{"compound": "CaCo2O4", "space_group": "I41/a", "method": "r²SCAN+U", "mass density [g/cc]": 4.76, "energy relative to the most stable decomposition products [meV per atom]": 103}